Calculated properties

Task: estimate the result of a mean-field microkinetic model on optB88-vdW//rev-vdW-DF2 (worse than guessing on published processes) for thermal ALD Ru on Ru(10-11), pulse sequence Ru(Cp)2 → HCOOH (doses: 10 Pa for 2 s then 100 Pa for 10 s, with 5 s purges) (remark: this model missed its lab check; the model has no sink for the precursor's carbon, so any that stays limits growth; no sign that the precursor is stable).
Answer: maximum ALD window temperature in a 50–400 °C scan 400 °C

Task: estimate the r²SCAN+rVV10 result for a cluster of 4 cobalt atoms on the (101) face of α-cristobalite SiO2 bearing 4.9 silicon-hydrogen bonds per square nanometer (lowest-energy isomer identified, without surface reaction) (remark: this method missed its lab check; rests on an intact structure that is metastable against reacting with the surface; the reference is hcp Co, though this method puts fcc lower).
Answer: energy per atom relative to the bulk metal 2.51 eV

Q: What does r2SCAN meta-GGA give for S_Si at the perfect screw dislocation in cubic Si (silicon) [#227] (Burgers vector 1/2⟨110⟩, line along ⟨110⟩, core structure: glide set, reconstructed with a double period, one defect per 15.4 Å of line)?
A: The nearest-neighbor distance of S at the dislocation core, charge state 0 is 2.20 Å, the Löwdin charge on S at the dislocation core in charge state 0 is -0.26 e, the distance from the dislocation core center to the most stable site, q = 0 is 0.8 Å and the ΔV/V (Voronoi) of its most favorable site in the clean core (q = 0) is 4.7 %.

Task: estimate the RPBE//rev-vdW-DF2 result for adsorbed CHCCHCCO on Rh(100) (remark: the same calculation in rev-vdW-DF2 missed its lab check on binding energies).
Answer: harmonic ΔG_ads at 200 °C, 10 Pa -2.72 eV, harmonic ΔG_ads at 300 °C, 10 Pa -2.39 eV and harmonic ΔG_ads at 400 °C, 10 Pa -2.07 eV

Q: What does r²SCAN+rVV10 give for a Si atom (bonded to O and 3 C) of intact adsorbed SiMe3(OMe) on bare (-111) surface of monoclinic HfO2 (surface coverage 0.76 nm⁻²)?
A: The silicon–oxygen bond length is 1.70 Å, the smallest bonded Si–C distance is 1.85 Å, the longest Si–C bond is 1.86 Å and the height along the surface normal, measured from the adsorbate-free slab's topmost heavy atom is 2.4 Å.

Task: estimate the r2SCAN meta-GGA result for nitrogen substituting for oxygen near the interface of amorphous Al2O3 on amorphous InGaZnO4 (at a depth of 1.8 Å in amorphous InGaZnO4 from interface 2, with 2 In and 2 Zn nearest neighbors) (remark: one site in one model; a metastable level in HSE06; the glass itself may hold the carrier; includes a wider rearrangement of the stack; not converged with the cell's size; the same calculation in HSE06 missed its lab check).
Answer: ε(+2/+1) − E_VBM, a-InGaZnO4 0.66 eV

Task: estimate the ωB97X-D3(BJ) result for the gas-phase protonolysis TS for Ta(CH3)3ClF + HF → Ta(CH3)3F2 + HCl (on the S = 0 spin surface).
Answer: distance between the Ta and Cl atoms of the bond being broken 2.70 Å, Ta-Cl Mayer bond order (breaking bond) 0.51, distance between the H and F atoms of the bond being broken 1.13 Å, H-F Mayer bond order (breaking bond) 0.47, d(Ta–F) of the forming bond 2.16 Å and Mayer bond order of the incipient Ta···F bond 0.48

Task: estimate the LAK on r²SCAN geometries result for an O atom (bonded to 1 Ga and 2 Zn; 3.67 Å from the defect) at interstitial H (charge -1; as H on metal; nearest metals Zn at 1.7 Å, Ga at 1.8 Å, Zn at 2.2 Å, Zn at 3.0 Å and Zn at 3.1 Å) in non-crystalline Ga-Zn oxide of metal composition Ga:Zn = 1:5 (remark: such values missed their lab check; a learned potential made the glass; usually not the lowest form at this charge).
Answer: ¹⁷O NMR quadrupolar coupling parameter C_Q 2.81 MHz

Task: estimate the HSE06 hybrid DFT result for tetragonal (P42/nmc) ZrO2 with Sc on 12.5% of the cation sites and W on 6.25% of the cation sites (stress-free, one quasi-random Zr26Sc4W2O64 cell) (remark: not checked against measurements; the tetragonal cell is distorted, and is tetragonal only on average).
Answer: computed band gap Eg (counting any defect levels) 4.5 eV

Task: estimate the r2SCAN meta-GGA result for hexagonal Be (beryllium) [#194] (sheared along [1-100] on (0001), cell otherwise free to relax).
Answer: true shear stress at a shear strain of 14.9% 17.0 GPa, true shear stress at a shear strain of 15.8% 16.1 GPa and true shear stress at a shear strain of 17.5% 11.9 GPa

Q: What does transition-state theory on RPBE//r²SCAN+rVV10 give for the reaction N2H4 → NHNH2* + H* (dissociative adsorption) on clean TiN(100) (slab model with a 1.16 nm² lateral cell) (remark: r2SCAN+rVV10 missed its lab check on barriers; its electronic state is in doubt)?
A: The log10 r (r in s⁻¹ per free site), from the gas phase at 1 Torr and 300 °C is -3.1, the log10 r (r in s⁻¹ per free site), from the gas phase at 1 Torr and 400 °C is -2.4, the log10 of the surface reaction rate constant in s⁻¹, starting from the adsorbed state, at 100 °C is 4.1, the log10 of the surface reaction rate constant in s⁻¹, starting from the adsorbed state, at 200 °C is 5.9, the log10 of the surface reaction rate constant in s⁻¹, starting from the adsorbed state, at 300 °C is 7.0 and the log10 of the surface reaction rate constant in s⁻¹, starting from the adsorbed state, at 400 °C is 7.8.

Q: What does r²SCAN on r²SCAN+rVV10 geometries give for a surface Si atom (bonded to Si and 4 Ti, and to Hf of the adsorbate; level with the adsorbate-free surface's top heavy atom; one of 2 alike) beside intact adsorbed Hf(NEtMe)4 on bare C54-phase TiSi2(001) (surface coverage 0.64 nm⁻²) (remark: the thin slab distorts; the surface is metastable, as it has a lower form)?
A: The ground-state QTAIM charge of Si is -0.75 e, the q_Bader(Si) with the core hole (hole charge included) is -1.20 e and the full span of initial-state Si 2p3/2 XPS shifts within the set of like atoms (highest − lowest) is 0.13 eV.